| formula | symmetry | functional | result |
|---|---|---|---|
| Na4ScRh3O8 | R-3m | r²SCAN | electron effective mass 1.00 mₑ |
| YRuGe2 | P21/m | r²SCAN | formation energy from the elements -0.67 eV per atom |